Within PBE0-D3(BJ)/SMD//B3LYP-D4, the oxidative attack of HO₂⁻ on the Si–Si bond of the Si(SiH₃)₂(OH)–SiH₃ cluster model of Si in water (4 additional explicit water molecules, 1 M etchant, stepwise oxidation) (remark: this method missed its lab check) is found to have a Gibbs energy barrier at 25 °C (largest rise from the reactants or any minimum reached first) of 44.3 kJ/mol and a log10 of the Eyring rate per bond in s⁻¹ (25 °C, 1 mol/L of etchant) of 5.0.
the attack of HF on Si(OH)₃-OSn(OH)₃ (a cluster representing tin silicate) that breaks the Si–O bond in water (1 M etchant, 3 more waters treated explicitly, associative channel) was studied in ωB97M-V/C-PCM//B3LYP-D4 (remark: this method missed its lab check; the metal has fewer neighbors than in many solids, so may react far more easily than its film; the metal may hold too few waters; forms with a further bridge, which can be much lower, were left out), where its Gibbs energy barrier at 25 °C (largest rise from the reactants or any minimum reached first) equals 54.9 kJ/mol and its log10 of the Eyring rate per bond in s⁻¹ (25 °C, 1 mol/L of etchant) equals 3.2.
Within r²SCAN-D4/SMD//B3LYP-D4, HF-mediated Si–O bond scission in the SiO₂ model cluster Si(OSiH₃)₂F-OSiH₃ in water (3 additional explicit water molecules, 1 M etchant, associative pathway, not the lowest path found) (remark: this method missed its lab check) is found to have a Gibbs energy barrier at 25 °C (largest rise from the reactants or any minimum reached first) of 47.9 kJ/mol.
the aqueous oxidation of the Ge-H bond of Ge(GeH3)2(OH)-H (a cluster model of germanium) by HO2⁻ (3 further explicit waters, etchant at 1 mol/L, one-step oxidation) was studied in ωB97M-V/SMD//B3LYP-D4 (remark: this method missed its lab check; B3LYP-D4 and ωB97M-V disagree, so the saddle may be misplaced; probably too high, as this functional overestimates saddles with a long O-O bond; ωB97M-V's barriers for Ge and SiGe are far above those from measured etch rates), where its Gibbs energy barrier at 25 °C (largest rise from the reactants or any minimum reached first) equals 128.9 kJ/mol, its log10 of the Eyring rate per bond in s⁻¹ (25 °C, 1 mol/L of etchant) equals -9.8 and its log10 of the second-order Eyring rate constant per bond in L mol⁻¹ s⁻¹ (25 °C, dilute limit) equals -9.8.
Within r²SCAN-D4/SMD//B3LYP-D4, NH₄⁺-assisted cleavage by F⁻ of the Si–O bond in a Si(OSiH₃)₂F-OSiH₃ cluster representing SiO₂ in water (3 additional explicit water molecules, 1 M preassociated etchant, associative pathway) (remark: this method missed its lab check) is found to have a Gibbs energy barrier at 25 °C (largest rise from the reactants or any minimum reached first) of 56.1 kJ/mol and a log10 of the Eyring rate per bond in s⁻¹ (25 °C, 1 mol/L of preassociated etchant) of 3.0.
aqueous Si-Ge scission with F⁻ as the etching species (SiH(GeH₃)₂-GeH₃ cluster for SiGe) (1 M etchant, 3 more waters treated explicitly, associative channel) was studied in LC-ωPBE-D3(BJ)/SMD//B3LYP-D4 (remark: this method missed its lab check; ωB97M-V's barriers for Ge and SiGe are far above those from measured etch rates), where its Gibbs energy barrier at 25 °C (largest rise from the reactants or any minimum reached first) equals 112.6 kJ/mol and its log10 of the Eyring rate per bond in s⁻¹ (25 °C, 1 mol/L of etchant) equals -6.9.
Within r²SCAN-D4/SMD//B3LYP-D4, the aqueous Ge(OH)₃-OGe(OH)₃ + H₂PO₄⁻ reaction (Ge–O cleavage, GeO₂ cluster model) (1 M etchant, 3 more waters treated explicitly, associative channel) (remark: this method missed its lab check) is found to have a Gibbs energy barrier at 25 °C (largest rise from the reactants or any minimum reached first) of 34.4 kJ/mol and a log10 of the Eyring rate per bond in s⁻¹ (25 °C, 1 mol/L of etchant) of 6.8.
H₃O⁺-mediated Si–O bond hydrolysis in Si(OH)F₂–OSiH₃ (SiO₂ cluster model) in aqueous solution (1 M etchant, 3 more waters treated explicitly, associative channel) was studied in r²SCAN-D4/SMD//B3LYP-D4 (remark: this method missed its lab check; probably too high, as the hydronium must stay beside the bond), where its Gibbs energy barrier at 25 °C (largest rise from the reactants or any minimum reached first) equals 65.9 kJ/mol and its log10 of the Eyring rate per bond in s⁻¹ (25 °C, 1 mol/L of etchant) equals 1.2.